DFT-PBE predicts that trigonal CdZnSSe [P3m1, #156] (under 4 GPa) has a lowest optical phonon frequency at Γ (imaginary shown as negative) of 25.15 cm⁻¹.
PET-MAD-S 1.6 (machine-learned potential) predicts that tetragonal Zr2Ge2PCl [P4mm, #99] has a lowest optical phonon frequency at Γ (imaginary shown as negative) of 118.5 cm⁻¹.
MACE-MPA-0 (machine-learned potential) predicts that trigonal Cd4SeTe3 [P3m1, #156] ((0001) biaxial strain, ε = -1%) has a lowest optical phonon frequency at Γ (imaginary shown as negative) of 22.43 cm⁻¹.
PET-OMAD-S (machine-learned potential) predicts that orthorhombic titanium(IV) oxide [C2221, #20] has a lowest optical phonon frequency at Γ (imaginary shown as negative) of 16.63 cm⁻¹.
PET-OMat-S (machine-learned potential) gives α-cobalt metal [P63/mmc, #194] ((0001) biaxial strain, ε = +2.4%) a lowest optical phonon frequency at Γ (imaginary shown as negative) of 151.7 cm⁻¹.
DFT-PBEsol predicts that monoclinic GeSi7 [Cm, #8] (under 1 GPa) has a lowest optical phonon frequency at Γ (imaginary shown as negative) of 88.14 cm⁻¹.
CHGNet 0.3.0 (machine-learned potential) gives cubic MgCdNi4O8 [F-43m, #216] a lowest optical phonon frequency at Γ (imaginary shown as negative) of -144.7 cm⁻¹.
PET-MAD-S 1.6 (machine-learned potential) predicts that trigonal SiGe [P3m1, #156] (under 1 GPa) has a lowest optical phonon frequency at Γ (imaginary shown as negative) of 61.62 cm⁻¹.
PET-OMat-S+D3(BJ) (machine-learned potential) predicts that monoclinic HfPtS4 [P2/m, #10] has a lowest optical phonon frequency at Γ (imaginary shown as negative) of -41.78 cm⁻¹.
DFT-PBEsol predicts that trigonal CdZn3Te4 [P3m1, #156] has a lowest optical phonon frequency at Γ (imaginary shown as negative) of 26.98 cm⁻¹.
PBE+D3(BJ) gives hexagonal SrSnTe3 [P63/mmc, #194] a lowest optical phonon frequency at Γ (imaginary shown as negative) of -59.53 cm⁻¹.
DFT-PBEsol gives orthorhombic TlCuO [Cmcm, #63] a lowest optical phonon frequency at Γ (imaginary shown as negative) of -109.2 cm⁻¹.
PET-OMat-S (machine-learned potential) predicts that orthorhombic SnV4Ge5 [Imm2, #44] has a lowest optical phonon frequency at Γ (imaginary shown as negative) of -36.97 cm⁻¹.
PET-OMat-S (machine-learned potential) predicts that rhombohedral CrWMoC2 [R3m, #160] has a lowest optical phonon frequency at Γ (imaginary shown as negative) of 71.89 cm⁻¹.
PBE+D3(BJ) gives trigonal Zn2PCl [P3m1, #156] a lowest optical phonon frequency at Γ (imaginary shown as negative) of 41.80 cm⁻¹.
PET-OMat-S (machine-learned potential) predicts that rhombohedral FePtPdNi [R3m, #160] has a lowest optical phonon frequency at Γ (imaginary shown as negative) of 61.38 cm⁻¹.
DFT (LDA) gives a 2D form of ZrSSe (under an in-plane biaxial strain of +1%) a lowest optical phonon frequency at Γ (imaginary shown as negative) of 115.8 cm⁻¹.
MACE-MPA-0 (machine-learned potential) gives rhombohedral Mo3Fe3In2 [R-3m, #166] a lowest optical phonon frequency at Γ (imaginary shown as negative) of 66.98 cm⁻¹.
MACE-MPA-0 (machine-learned potential) gives tetragonal copper zinc tin selenide [I-42m, #121] (under 6 GPa) a lowest optical phonon frequency at Γ (imaginary shown as negative) of 44.57 cm⁻¹.
In the lab, unstrained Si3N4 (amorphous) shows a refractive index of 2 (at 1060 nm, 298 K). In the lab, unstrained Si3N4 (phase not stated) shows an electronic permittivity of 4. DFT-PBE gives willemite-II trisilicon tetranitride (ε_[001] = +1%, uniaxial) a lowest optical phonon frequency at Γ (imaginary shown as negative) of 276.0 cm⁻¹, a one-third of the trace of the high-frequency dielectric tensor of 4.700, an orientationally averaged refractive index in the long-wavelength limit of 2.168 and a ne − no of 0.005.
DFT-PBEsol gives tetragonal SnBi [I-4m2, #119] a lowest optical phonon frequency at Γ (imaginary shown as negative) of 41.47 cm⁻¹.
MACE-MPA-0 (machine-learned potential) predicts that Co2AuCu3Sn6 [P312] has a lowest optical phonon frequency at Γ (imaginary shown as negative) of 61.31 cm⁻¹.
RPBE+D3 gives tetragonal B2AsSb [P-4m2, #115] a lowest optical phonon frequency at Γ (imaginary shown as negative) of 153.1 cm⁻¹.
DFT-PBE gives orthorhombic titanium monosilicide [Cmmm, #65] (ε_[010] = +1%, uniaxial) a lowest optical phonon frequency at Γ (imaginary shown as negative) of 115.4 cm⁻¹.